cubic GaAs, boron replacing gallium complexed with magnesium replacing gallium, charge -1, Cs symmetry, local vibrational mode: the 4th highest of 6 / r2SCAN meta-GGA / fractional contribution of the defect's magnesium atom to the kinetic energy of the mode 0.75 / proportion of the vibrational mode's kinetic energy carried by an As neighbour 2.53 Å away from the Mg of the defect (greater share of 2 such neighbours) 0.12 / fraction of the mode's kinetic energy on an As atom 2.53 Å from the defect's Mg (smaller fraction of 2 such atoms) 0.11 / vibration angle of the defect's Mg atom from a ⟨110⟩ direction 1 °
zinc-blende InP (space group F-43m), Be on In's site next to P on In's site, charge -1, Cs symmetry, local vibrational mode: the 10th highest of 13 found about its light atoms, in a phonon gap / r2SCAN meta-GGA (remark: further local modes may be missing; the cell may be too small) / kinetic energy fraction of the mode localized on the smaller contributor of the 2 P neighbors at 2.26 Å from the defect Be 0.03
4H-SiC, gallium replacing silicon complexed with the carbon self-interstitial, 4H polytype, charge 0, Cs symmetry, local vibrational mode: the only one, mainly a stretch of C-C / r2SCAN meta-GGA / fractional contribution of the defect's carbon atom to the kinetic energy of the mode 0.50 / fractional contribution to the mode kinetic energy from one C neighbor 1.28 Å from the defect's C 0.49 / inclination to the c axis of the motion of the carbon atom in the defect 86 °
wurtzite GaN (space group P63mc), In on Ga's site next to Li on Ga's site, charge -2, Cs symmetry, local vibrational mode: the 6th highest of 9, mostly of atoms other than the defect's Li, in a phonon gap / r2SCAN meta-GGA / proportion of the vibrational mode's kinetic energy carried by an N neighbour 2.03 Å away from the Li of the defect (greater share of 2 such neighbours) 0.27 / modal KE fraction (N neighbour, 2.02 Å from defect Li) 0.20 / fraction of the mode's kinetic energy on an N atom 2.03 Å from the defect's Li (smaller fraction of 2 such atoms) 0.15 / modal KE fraction (N neighbour, 1.99 Å from defect Li) 0.09 / fractional contribution of the defect's lithium atom to the kinetic energy of the mode 0.05
monoclinic HfO2 (space group #14), silicon replacing hafnium complexed with silicon replacing hafnium, charge +1, C1 symmetry, local vibrational mode: the highest of 2, mainly a stretch of O-Si / r2SCAN meta-GGA / modal KE fraction (O neighbour, 1.64 Å from defect Si) 0.74 / fractional contribution to the mode's kinetic energy from the defect silicon atom whose nearest oxygen neighbour is closer 0.17 / modal KE fraction (O neighbour, 1.71 Å from defect Si) 0.03